Formula; Space group; Theory; Remark; Result
monoclinic YVOSe2; C2/m, No. 12; PBEsol+SOC; -; "electronic density of states near the Fermi level (within about 0.2 eV) 0.759 states/eV per atom; highest spin magnetic moment among all atomic sites 1.886 Bohr magnetons; largest absolute orbital contribution to an atom's magnetic moment 0.051 Bohr magnetons"
hexagonal LaPdSi; P-6m2, No. 187; vdW-DF-cx; doubtful: it relaxed to a cell whose proportions differ from the given one's by over 8%; "electronic density of states near the Fermi level (within about 0.2 eV) 0.752 states/eV per atom; Fermi velocity averaged over the Fermi surface 3.662 10⁵ m/s; modulus of rigidity (Hill average) 23.40 GPa; VRH Young's modulus 64.39 GPa; single-crystal elastic constant C11 154.5 GPa; single-crystal elastic constant C12 95.28 GPa"